Simulation summary

crystal	case	functional	remark	result
a-SiO2 with 4.1 F atoms/nm²	etch step (*O)3SiF + CH3F(g) → (*O)2SiF2 + *OCH3 (CH3F breaking the Si-O back bond), Si site with initial bond lengths Si-F 1.56 Å and Si-O 1.61, 1.62, 1.64 Å, breaking the 1.61 Å bond, 1.45 nm² cell	r2SCAN+rVV10	one edge is a state of the slab's back; one patch of a glass that a learned potential made; one site of one small amorphous model; the surface is metastable, as it has a lower form	calculated gap between the highest occupied and lowest unoccupied levels of the thin slab before reaction, including surface states 6.49 eV
Ge(100)-(2×1), with one H on each dimer atom	etch step F2(g) → F (on a further Ge) + F (on the site's own Ge), with none of the surface's bonds parted, though Ge-Ge is stretched to 3.0 Å (the first reaction of F2 near the Ge-Ge back bond of (*Ge)2(*GeH)GeH), 1.28 nm² cell	HSE06-D3(BJ)//r2SCAN+rVV10	its electronic state is in doubt; its k-points omit Γ, so the gap may be too wide	calculated gap between the highest occupied and lowest unoccupied levels of the thin slab with adsorbed products, including surface states 0.32 eV
Si(100)-(2×1), with one H on each dimer atom	reaction Si-H* + Cu(hfac)(vtms) → Si-Cu(vtms)* + Hhfac (ligand exchange on a hydrogen-ended surface; vtms = vinyltrimethylsilane), 1.18 nm² cell	HSE06-D3(BJ)//r2SCAN+rVV10	crowded by its periodic images; its k-points omit Γ, so the gap may be too wide	calculated transition-state bandgap of the thin slab with surface states included 1.96 eV